Calculated properties

According to HISS, the (1 1 0) face of CoHfRhSc [#216] (thickness t = 4.5 Å) has a calculated band gap of 0.00 eV. According to HSE12, the (11-20) face of C<sub>2</sub>PSiZr<sub>4</sub> [#187] (thickness t = 5.0 Å) has a calculated band gap of 0.00 eV. At the MACE-MPA-0+D3(BJ) (machine-learned potential) level, HSe<sub>2</sub>V [#160] shows a volume of 15.4 Å³ per atom. According to vdW-DF-C09, the (0 1 0) face of disodium peroxide (NaO) [#71] (thickness t = 12.1 Å) has an ionization potential of 3.59 eV. According to r2SCAN meta-GGA, Ag<sub>Sr</sub> in strontium zirconium oxide (SrZrO<sub>3</sub>) [#62] (on 1 of 8 sublattice sites) has a calculated widest gap near the Fermi level of 3.686 eV and a calculated gap between filled and empty levels of 0.514 eV. According to DFT-LDA, neutral Mg<sub>Ni</sub> in MgNi<sub>4</sub>Sc [#216] (24-atom supercell, referenced to the pure elements) (remark: doubtful: it includes the strain energy of another functional's geometry) has a formation energy of 0.80 eV. According to r2SCAN meta-GGA, Mg<sub>2</sub>Pb<sub>5</sub>S<sub>7</sub> [#12] has a lattice constant a of 7.010 Å, a lattice constant b of 4.047 Å and a lattice constant c of 23.81 Å. According to PET-OMat-S (machine-learned potential), Al<sub>5</sub>Co<sub>2</sub>Ta [#139] has a lowest optical phonon at the zone centre (negative if imaginary) of 127.4 cm⁻¹. At the TM level, vanadium on the zirconium site (6-fold site) in C<sub>2</sub>WZr [#143] (on 1 of 9 sublattice sites) (remark: doubtful: it includes the strain energy of another functional's geometry) shows a substitution energy of 0.69 eV. According to HSE06 hybrid DFT, As<sub>3</sub>GeRh<sub>6</sub>Sr [#187] has a density of states within about 0.4 eV of the Fermi level of 0.343 states/eV per atom. In experiments on Al0.40Ga0.60As (alloy, F-43m), the band gap is 1.92 eV (film, 296 K, band-edge photoluminescence peak energy, composition by AES). At the r2SCAN meta-GGA level, the (1 0 0) face of Al<sub>2</sub>As<sub>5</sub>Ga<sub>3</sub> [#119] (thickness t = 4.0 Å) shows a calculated band gap of 2.04 eV. At the r2SCAN+D3(BJ) level, Hf<sub>4</sub>S<sub>5</sub>Se<sub>5</sub>Zr [#8] shows a formation energy of -1.72 eV per atom. According to HSE06 hybrid DFT, the (1 0 0) face of Ge<sub>2</sub>IrLaMg [#119] (thickness t = 12.5 Å) has a calculated band gap of 0.00 eV. According to DFT-LDA, an isolated sheet of BiInSb<sub>2</sub>Te<sub>6</sub> has a calculated widest gap near the Fermi level of 0.202 eV and a calculated gap between filled and empty levels of 0.202 eV. At the SevenNet-l3i5 (machine-learned potential) level, ZnPb3S4 [Pm-3m] shows a formation energy of -0.42 eV per atom. At the rMS-RPBEl level, neutral Ca<sub>W</sub> in B<sub>6</sub>CaW<sub>2</sub> [#71] (27-atom supercell, referenced to the pure elements) (remark: doubtful: it includes the strain energy of another functional's geometry) shows a formation energy of 4.21 eV. At the optPBE-vdW level, the (100) surface of Ti5AlPb2 [I4/mcm] (10.6 Å film) shows a work function of 4.41 eV. At the DFT (PBEsol) level, W<sub>U</sub> in CaF<sub>8</sub>LiU [#82] (on 1 of 4 sublattice sites) shows a largest spin moment on one atom of 1.002 μB. According to rVV10, an isolated sheet of CaI<sub>6</sub>Th [#12] (1L nanosheet) has an ionization potential of 6.43 eV. According to r2SCAN meta-GGA, Ni<sub>Rh</sub> in IrNb<sub>2</sub>Rh [#123] (dopant: Ni, 25%) has a density of states within about 0.4 eV of the Fermi level of 0.781 states/eV per atom. According to r2SCAN+SOC, Rh<sub>4</sub>VW [#10] (remark: doubtful: it includes the strain energy of another functional's geometry) has an energy of mixing from WRh2 and VRh2 in the I4/mmm structure of -0.205 meV/atom. At the MS-PBEl level, neutral Vac<sub>Zn</sub> in MnO<sub>6</sub>Y<sub>2</sub>Zn [#12] (40-atom supercell, referenced to the pure elements) (remark: doubtful: it includes the strain energy of another functional's geometry) shows a formation energy of 4.62 eV. At the SevenNet-0 (machine-learned potential) level, the (010) surface of Mg4La2PtPd [Amm2] (10.7 Å film) shows a surface energy of 0.71 J/m². According to r2SCAN+rVV10, As2OSeS [C2/m] (remark: doubtful: it includes the strain energy of another functional's geometry) has an energy of mixing from As2OS2 and As2OSe2 in the C2/m structure of -4.792 meV/atom.